Calculated properties

gaseous NiBr2 (name: nickel dibromide) was studied in binary-encounter-Bethe (BEB) theory on Hartree-Fock orbitals with an ωB97M-V threshold (remark: not checked against measurements), where its σ_ion (total, electron impact, 12 eV) equals 0.193 Å².
The point defect Naᵢ in Ge₄Se₃S (P-1) (ordered phase of the alloy) was studied in DD-RSH-CAM (remark: the carriers may be the host's own; a lower state may be missing; a further charge may be stable; this method missed its lab check), where its only stable charge state q equals 1 e.